Calculated properties

formula & system & theory & remark & Bader charge of Ru (ground state) [e] & Bader charge of Ru (with the core hole, counting its charge) [e] \\
\hline
bare Ru(0001) & surface Ru atom (bonded to 9 Ru, and to I of the adsorbate; level with the adsorbate-free surface's top heavy atom) beside intact adsorbed HI, coverage 0.99 per nm² & r²SCAN on r²SCAN+rVV10 geometries & at best metastable, as a reacted form is lower & -0.06 & -0.33 \\
clean RuAl(110) surface & surface Ru atom (bonded to 6 Al and 4 Ru, and to S of the adsorbate; 0.2 Å above the adsorbate-free surface's top heavy atom) beside reacted SF6 (split into F3S (on Ru), 2 × F (on Al and Ru) and F (on Al)), surface concentration Γ = 1.00 nm⁻² & r²SCAN on r²SCAN+rVV10 geometries & other products may be lower & -1.58 & -1.55 \\